{"formula": "monoclinic KSbS2 (001) surface", "sg": "C2/c", "case": "11.7 Å thick film", "xc": "LAK", "remark": "doubtful: it includes the strain energy of another functional's geometry", "surface energy σ [J/m^2]": 0.17}